* α-quartz SiO2 (space group P3221), arsenic–aluminum complex (As_Si–Al_Si), charge +1, spin 1/2, about C1 symmetry, nucleus: O with 2 Si at 1.59 to 1.63 Å, 2.58 Å from the atom with the most spin: r2SCAN on HSE06 geometries (remark: HSE06, which gave the structure, may spread the hole too far; in a test radical the isotropic part was over 25% off the all-electron value) isotropic hyperfine parameter a for ¹⁷O -7.10 MHz, ¹⁷O axial hyperfine parameter b with A∥ = a + 2b -14.2 MHz
* monoclinic HfO2 (space group P21/c), F on O's site next to N on O's site, charge -1, spin 1/2, on the O site with 4 Hf at a mean 2.20 Å and the O site with 3 Hf at a mean 2.08 Å, about C1 symmetry, nucleus: O with 4 Hf at 2.12 to 2.29 Å, 2.13 Å from the atom with the most spin: HSE06 isotropic hyperfine parameter a for ¹⁷O -3.84 MHz, ¹⁷O axial hyperfine parameter b with A∥ = a + 2b -7.00 MHz, ¹⁷O quadrupolar coupling constant CQ 0.36 MHz, quadrupolar asymmetry parameter ηQ 0.62, Voronoi spin population of the atom 0.089 electrons, p-orbital spin population in the atom's PAW sphere 0.021 electrons